First-principles data

Task: estimate the vdW-DF2 result for BiGeTe2 (R-3m, no. 166).
Answer: formation energy -0.02 eV atom⁻¹

Q: What does MACE-MPA-0+D3(BJ) (machine-learned potential) give for Ba2CN2BrI (Cm, no. 8)?
A: The formation energy is -1.55 eV atom⁻¹.

Q: What does hybrid DFT (HSE06) give for AlNbO4 (I-4m2) (started as Imm2) (remark: doubtful: it includes the strain energy of another functional's geometry)?
A: The formation energy is -2.92 eV atom⁻¹.

Q: What does MS2 give for RhPdCu6 (P4/mmm, no. 123) (remark: doubtful: it includes the strain energy of another functional's geometry)?
A: The formation energy is -0.01 eV atom⁻¹.

Task: estimate the BEEF-vdW result for Cu2Pb3GeAs6 (P1, no. 1) (remark: doubtful: it includes the strain energy of another functional's geometry).
Answer: formation energy 0.10 eV atom⁻¹

Q: What does r2SCAN+D3(BJ)-ATM give for ordered RbLiZn0.5Cd0.5Se2 (C222, no. 21)?
A: The formation energy is -1.25 eV atom⁻¹.

Q: What does vdW-DF3-opt1 give for Nb4MoSi (Cmmm)?
A: The formation energy is -0.17 eV atom⁻¹.

Task: estimate the WC result for La2Au4ZnCd3 (C222) (remark: doubtful: it includes the strain energy of another functional's geometry).
Answer: formation energy -0.51 eV atom⁻¹

Task: estimate the AM05 result for Ca2RhCuGa (Imm2, no. 44) (remark: doubtful: it includes the strain energy of another functional's geometry).
Answer: formation energy -0.41 eV atom⁻¹

Task: estimate the hybrid DFT (HSE06) result for InTa3B8 (P6/mmm, no. 191).
Answer: formation energy -0.45 eV atom⁻¹

Task: estimate the PET-OMat-S (machine-learned potential) result for Nb3V2CN4 (P3m1).
Answer: formation energy -0.95 eV atom⁻¹

Task: estimate the SevenNet-l3i5 (machine-learned potential) result for Ti6VMoC4 (R3m, no. 160).
Answer: formation energy -0.63 eV atom⁻¹

Q: What does r2SCAN+D3(BJ)-ATM give for BaIn2Se2Te2 (Cccm, no. 66)?
A: The formation energy is -1.09 eV atom⁻¹.

Q: What does r2SCAN+SOC give for FrLuSe2 (R-3m, no. 166)?
A: The formation energy is -1.90 eV atom⁻¹.

Q: What does vdW-DF-cx give for WTiMo2Te8 (Pmm2, no. 25) (remark: doubtful: it includes the strain energy of another functional's geometry)?
A: The formation energy is -0.27 eV atom⁻¹.

Q: What does DFT (PBEsol) give for Na2AgBi (Cmcm)?
A: The formation energy is -0.26 eV atom⁻¹.